Formula & Space group & Method & Result \\
\hline
YMgAuO3 & #12 & r²SCAN & heat of formation -2.38 eV atom⁻¹ \\
Sc3Sn4B & #2 & r²SCAN & heat of formation -0.49 eV atom⁻¹ \\
SrLa2MnO6 & #2 & r2SCAN+U & largest atom-resolved magnetic moment 2.53 Bohr magnetons; μ_0M_s 0.00 T; energy of the lowest non-ferromagnetic order relative to the ferromagnetic state -17 meV per magnetic atom \\
Zn2RhO4 (211) & #74 & r²SCAN & surface energy γ 1.31 J/m2 \\